Simulation summary

At the r2SCAN level, a free-standing 0.45 nm thick (100) film of NiSi2 in Fm-3m (3 atomic layers, both faces Si-terminated, 300 K, current along [001]) (remark: not checked against measurements) shows a ballistic electrical conductance per unit transverse length of 8.59 G₀/nm, a conductance per unit cross-section in the ballistic limit of 1.48 ×10¹⁵ S/m², a ballistic conductance per area normalized to the bulk value of 2.84 and a conductivity normalised by its bulk value at the same constant τ of 3.91. According to HSE06 (partly with r2SCAN force constants) + T-matrix and Boltzmann transport, interstitial Al in beta-Si3N4 in P63/m (charge +3, no free-carrier scattering, 1e20 defects/cm³, averaged over directions) (remark: the same calculation in r2SCAN missed its lab check on dopants that give free carriers; the defect's scattering is probably a little low; this method makes the pure crystal's conductivity far too high) has a kL (T = 300 K, boundary scattering length 20 nm) of 20.2 W/m-K, a kL (T = 300 K, boundary scattering length 100 nm) of 42.7 W/m-K and a kL (T = 300 K, boundary scattering length 1000 nm) of 76.1 W/m-K. At the LAK on r2SCAN geometries level, an In atom (neighbours O at 2.07, 2.11, 2.15, 2.16 and 2.21 Å; nearest metal Ga at 2.98 Å; 7.3 Å from the defect) at an O vacancy holding two H (charge +1; as one H on metal and a hydroxyl; the missing O was bonded to 1 In, 1 Ga and 1 Zn; nearest metals Ga at 1.7 Å, Zn at 2.0 Å, Zn at 2.9 Å, In at 3.0 Å and In at 3.6 Å) in low-density non-crystalline InGaZnO4 (mass density 5.24 g/cm³) (remark: not checked against measurements; a learned potential made the glass; the isotropic part lacks core polarization) shows a ¹¹⁵In isotropic hyperfine coupling constant of 82.0 MHz, a smallest-magnitude principal value of the ¹¹⁵In hyperfine tensor of 81.0 MHz, an intermediate-magnitude principal value of the ¹¹⁵In hyperfine tensor of 82.0 MHz and a ¹¹⁵In A-tensor principal value (largest by absolute value) of 83.0 MHz. At the B2GP-PLYP-D3(BJ)//ωB97X-D3(BJ) level, the reaction BCl2(OSiH3)(g) + e⁻ → BCl(OSiH3)⁻(g, rearranged) + Cl(g) (remark: not checked against measurements) shows a thermochemical threshold at 0 K of 2.55 eV. According to rev-vdW-DF2, cubic NiP2 in Pa-3 has a maximum phonon frequency without LO-TO splitting of 476 cm^-1, a zero-point energy of 0.055 eV atom⁻¹ and a S_vib at 298 K per mole of formula units of 59.4 J/(mol K). At the r2SCAN-D4/SMD//B3LYP-D4 level, the aqueous oxidation of the Si-H bond of Si(SiH3)(CH3)(OH)-H (a cluster model of silicon with carbon) by HO2⁻ (3 further explicit waters, etchant at 1 mol/L, multistep oxidation) (remark: this method missed its lab check) shows a Gibbs free energy of association of the separated reactants into the reactant complex at 25 °C of -10.2 kJ/mol, a G_rel of the intermediate (adduct, 25 °C, separated reactants as reference) of 15.1 kJ/mol, a ΔG(TS2) vs. separated reactants (O–H formation, Si–H and O–O scission, H transfer, 25 °C) of 17.9 kJ/mol and a Gibbs free energy change from the separated reactants to the product complex at 25 °C of -442.0 kJ/mol. At the PBEsol on HSE06 geometries level, the complex formed by the vacancy and O in an interstitial position (Va_Si–O_i) in diamond cubic silicon (charge +1, spin 1/2, about C2v symmetry, nucleus: Si with 4 Si at 2.36 to 2.37 Å, 5.76 Å from the atom with the most spin, mean of 2 alike) (remark: another electronic state than HSE06's; the isotropic part lacks core polarization) shows a Si-29 contact hyperfine constant of -2.89 MHz and an anisotropic ²⁹Si hyperfine constant b (A∥ = a + 2b) of -0.33 MHz. According to r2SCAN+rVV10//rev-vdW-DF2, the reaction SiCl3CH3* → CH3* + SiCl3* on Si-terminated tetragonal WSi2(112) (remark: not checked against measurements) has a surface reaction energy ΔE, each adsorbate in its own cell of -1.30 eV. According to r2SCAN ΔSCF on HSE06 geometries, an Al atom (bonded to 5 O at 1.74 to 1.98 Å; 2.2 Å from the defect's centre; 2.9 Å into the amorphous Al2O3 from the interface) at an O vacancy (charge +2; 5.1 Å into the amorphous Al2O3 from the interface) in a stack of amorphous Al2O3 on amorphous InGaZnO4 (remark: atoms' shifts narrowly missed their lab check; one small model of the interface; includes a wider rearrangement of the stack; the frozen core made Al's shifts 12% off in test molecules) has a defect-induced shift in the Al 2p binding energy of the same atom of 0.98 eV. At the LAK on r2SCAN geometries level, an In atom (bonded to 5 O; 3.79 Å from the defect) at interstitial H (charge +1; as a hydroxyl; nearest metals In at 2.5 Å, Ga at 2.7 Å, In at 2.7 Å, In at 2.9 Å and Ga at 2.9 Å) in amorphous 2:1:2 indium-gallium-zinc oxide (remark: such values missed their lab check, which had only other elements; a learned potential made the glass) shows a quadrupole coupling constant C_Q of ¹¹⁵In of -155 MHz. According to optB88-vdW//rev-vdW-DF2, C2 adsorbed on Ru(0001) with a precoverage of 3.9 CN nm⁻² (slab cell with a surface area of 1.02 nm²) (remark: the same calculation in rev-vdW-DF2 missed its lab check on clean surfaces) has a ΔEf [CH4(g)/H2(g) reference] of 3.69 eV and an adsorption energy relative to that on the clean surface (positive = destabilized) of 0.65 eV. According to r2SCAN, an In atom (bonded to 5 O; 2.54 Å from the defect) at an O vacancy holding two H (charge +2; as one H on metal and a hydroxyl; the missing O was bonded to 2 In and 2 Zn; nearest metals Zn at 1.9 Å, In at 2.0 Å, In at 2.3 Å, Zn at 3.0 Å and Zn at 3.5 Å) in amorphous In-Zn oxide (In:Zn = 1:2) (remark: not checked against measurements; a learned potential made the glass; without the cell's charged background, about 0.2 eV higher per unit of positive charge; with the core hole its sign may differ) has an initial-state In 1s binding energy relative to the average for indium in the defect-free film of -0.33 eV and an initial-state chemical shift of the In 1s XPS binding energy from the same atom's defect-free value of 0.02 eV. According to HSE06+D3(BJ) + transition-state theory with a kT/h prefactor, an O vacancy near the interface of amorphous HfO2 on monolayer MoS2 (1.1 Å into the amorphous HfO2 from interface 1, total charge +2, reaction: H in the O vacancy + H on a nearby anion → the vacancy + H2) (remark: one path at one site in one model; may include a change elsewhere in the stack; the reactants have a lower arrangement; not checked against measurements) has a log10(kf/s⁻¹) with zero-point energy correction at 125 °C of -0.6 and a log10(kf/s⁻¹) with zero-point energy correction at 400 °C of 5.2. According to transition-state theory on r2SCAN+rVV10, the reaction O-H* + AlMe3 → O-AlMe2* + CH4 (AlMe3 = trimethylaluminium) on methyl-terminated amorphous SiO2 with residual OH (2.8 Si-CH3 and 1.4 OH per nm²), a model of SiOCH (supercell area 1.45 nm², p_gas = 10 Pa) (remark: this method missed its lab check on sticking probabilities; one patch of a glass that a learned potential made; the slab may have a lower form) has an Ea(from adsorbed state, 250 °C) in the Arrhenius rate law of 0.31 eV, a log10 of the frequency factor for reaction of the adsorbed molecule in s⁻¹ at 250 °C of 12.7, a log10 of the surface reaction rate constant relative to the adsorbed state, k in s⁻¹, T = 250 °C of 9.8, a log10(k_rev/s⁻¹) at 250 °C of -4.2 and a log10 of the probability of reaction per gas-surface collision at 250 °C of -0.1. According to ωB97M-V//ωB97X-D3(BJ), the protonolysis reaction MoOF4(g) + CH3OH(g) → MoO(CH3O)F3(g) + HF(g) has a transmission coefficient κ (Eckart tunneling, highest TS, 100 °C) of 1.4, a transmission coefficient κ (Eckart tunneling, highest TS, 200 °C) of 1.3, a transmission coefficient κ (Eckart tunneling, highest TS, 300 °C) of 1.2 and a transmission coefficient κ (Eckart tunneling, highest TS, 400 °C) of 1.1. At the r2SCAN ΔSCF on r2SCAN+rVV10 geometries level, an F atom (in F4Mo; bonded to Mo) of reacted MoF6 (split into F4Mo (on Mo) and 2 × F (on Mo)) on clean Mo(110) (adsorbed at a surface density of 0.89 × 10¹⁴ per cm²) (remark: not checked against measurements; other products may be lower) shows a F 1s binding energy plus the adsorbate-free surface's work function minus the 1s binding energy of F bonded to Mo in gaseous MoF6 of -4.67 eV, an initial-state contribution to the F 1s core-level shift relative to F bonded to Mo in gas-phase MoF6, with the work function of the adsorbate-free surface added of -1.88 eV and an electronic relaxation part of the work-function-corrected fluorine 1s XPS shift vs. F attached to Mo in MoF6 vapour (Φ of the adsorbate-free surface added) of -2.79 eV.